Simulation summary

formula  space group  theory  E_form [eV per atom]  experiment
Ge3C  P3m1  DFT (LDA)  0.59  -
Lu10CuAu  I4/mmm  DFT-r2SCAN  -0.15  -
ScAl2Si2  P-3m1  RPA@r2SCAN  -0.30  -
FrRbNa2OBr2  I4mm  DFT (LDA)  -1.65  -
wolframite-type ZnMoO4  -  OFR2  -1.89  ZnMoO4 (P-1): formation enthalpy -1.9687 eV/atom
Ba3La2Y2O9  R3  DFT-PBEsol  -3.19  -
Ba2AgAs  R-3m  PET-OMAD-S (machine-learned potential)  -0.61  -
CaRuCdH6  Cm  DFT-r2SCAN  -0.38  -